mBEEF predicts that ordered Sr₀.₇₅Ca₀.₂₅Cl₂ in Pm3̄m has a directionally averaged hole effective mass (harmonic mean) of 1.255 m0 and an alloy formation enthalpy from the Fm3̄m parent compounds SrCl₂ and CaCl₂ of 4.783 meV atom⁻¹.
HSE06+D3(BJ) predicts that Bi4Te4SeS in P2/m has a directionally averaged hole effective mass (harmonic mean) of 0.086 m0, a Voigt–Reuss–Hill shear modulus of 27.50 GPa, an E_Hill of 68.09 GPa, a highest Γ-point phonon frequency of the simulation cell of 192.3 1/cm, an alloy formation enthalpy from the R3̄m parent compounds Bi₂Te₂Se and Bi₂Te₂S of 2.440 meV atom⁻¹ and a ν_VRH of 0.238.
PBEsol predicts that Mg2Cd3ZnS6 in P-4m2 has a directionally averaged hole effective mass (harmonic mean) of 0.468 m0, a Voigt–Reuss–Hill shear modulus of 19.59 GPa, an E_Hill of 53.19 GPa, an elastic constant C11 of 95.71 GPa and an elastic constant C12 of 36.72 GPa.
optB86b-vdW predicts that Cd2Nb2S7 in C2/m has a directionally averaged hole effective mass (harmonic mean) of 0.523 m0.
r²SCAN+D3(BJ)-ATM predicts that CaSnN₂ in I4̄2d has a directionally averaged hole effective mass (harmonic mean) of 0.770 m0.
r2SCAN gives Na₂ThAu₂Se₄ in C2/m (remark: doubtful: the gap is so narrow that the bands may be inverted) a directionally averaged hole effective mass (harmonic mean) of 0.213 m0.
revTPSS gives Ca₃ZnN₂O in P4/mmm a directionally averaged hole effective mass (harmonic mean) of 0.676 m0.
LDA predicts that Li₂TlAsO₄ in I4̄2m has a directionally averaged hole effective mass (harmonic mean) of 1.111 m0.
LDA gives KPS2 in P-3m1 a directionally averaged hole effective mass (harmonic mean) of 0.702 m0, a Voigt–Reuss–Hill shear modulus of 36.34 GPa, an E_Hill of 90.12 GPa, an elastic constant C11 of 109.3 GPa and an elastic constant C12 of 29.79 GPa.
r2SCAN predicts that YInGaAlP₄ in Pm has a directionally averaged hole effective mass (harmonic mean) of 0.874 m0.
LDA gives Sr2SnI6 in C2/m a directionally averaged hole effective mass (harmonic mean) of 1.032 m0.
mBEEF predicts that CsK₂Br₃ in Immm has a directionally averaged hole effective mass (harmonic mean) of 1.817 m0 and a relative total energy (P3̄m1 phase taken as zero) of 10.54 meV atom⁻¹.
r2SCAN gives LiCaP in P6₃/mmc a directionally averaged hole effective mass (harmonic mean) of 0.301 m0.
r2SCAN gives LiGeP in R3m a directionally averaged hole effective mass (harmonic mean) of 0.462 m0.
r2SCAN gives Au2ZnSiS4 in I-4 a directionally averaged hole effective mass (harmonic mean) of 0.913 m0.
vdW-DF-cx predicts that Rb₂AuBr in Fm3̄m has a directionally averaged hole effective mass (harmonic mean) of 0.953 m0.
PBEsol gives Pb5S4Te in R-3m (remark: doubtful) a directionally averaged hole effective mass (harmonic mean) of 0.107 m0.
MS1 predicts that Al₂GaB₂P₅ in Cm has a directionally averaged hole effective mass (harmonic mean) of 0.444 m0 and an alloy formation enthalpy from the Imm2 parent compounds Al₃B₂P₅ and Ga₃B₂P₅ of -1.283 meV atom⁻¹.
TASK gives K2CaMgP2 in P-4m2 (remark: doubtful) a directionally averaged hole effective mass (harmonic mean) of 2.750 m0.
PBEsol gives CuAg₂C₃N₃S₃ in Cm a directionally averaged hole effective mass (harmonic mean) of 0.690 m0, a Voigt–Reuss–Hill shear modulus of 9.62 GPa, an E_Hill of 26.70 GPa, a highest Γ-point phonon frequency of the simulation cell of 2165 1/cm, an alloy formation enthalpy from the R3m parent compounds CuCNS and AgCNS of 3.326 meV atom⁻¹ and a ν_VRH of 0.387.
PBEsol gives KLaAg₂I₆ in R3 (remark: doubtful) a directionally averaged hole effective mass (harmonic mean) of 0.860 m0.
MS2 gives SrAg₂Se₂ in I4/mmm (remark: doubtful) a directionally averaged hole effective mass (harmonic mean) of 0.474 m0.
rMS-RPBEl predicts that K₂SbBr₅ in C2 has a directionally averaged hole effective mass (harmonic mean) of 1.928 m0.
PBEsol predicts that CaTa₂O₆ (calcium metatantalate) in P3̄1m has a directionally averaged hole effective mass (harmonic mean) of 2.022 m0, a Voigt–Reuss–Hill shear modulus of 52.65 GPa, an E_Hill of 136.5 GPa, an elastic constant C11 of 269.8 GPa and an elastic constant C12 of 136.6 GPa.
TASK predicts that ordered MgZr₀.₅Ti₀.₅N₂ in P2/m has a directionally averaged hole effective mass (harmonic mean) of 0.463 m0.
r2SCAN gives ordered Cd₀.₅Zn₀.₅In₂O₄ in R3m (remark: doubtful) a directionally averaged hole effective mass (harmonic mean) of 1.496 m0.
MGGAC gives SrInSnH in P3m1 a directionally averaged hole effective mass (harmonic mean) of 0.131 m0.
rSCAN predicts that YSc₂InN₄ in I4/mmm (remark: doubtful) has a directionally averaged hole effective mass (harmonic mean) of 0.539 m0.
LDA gives Ga8TeSe7 in P3m1 a directionally averaged hole effective mass (harmonic mean) of 0.263 m0.
MS1 gives Rb2TiBrCl5 in I4mm (remark: doubtful) a directionally averaged hole effective mass (harmonic mean) of 1.488 m0.
r2SCAN gives Li₂CdSnS₃Se in Cm (remark: doubtful) a directionally averaged hole effective mass (harmonic mean) of 0.632 m0.
LDA predicts that BaSrPF in P4/nmm has a directionally averaged hole effective mass (harmonic mean) of 1.175 m0.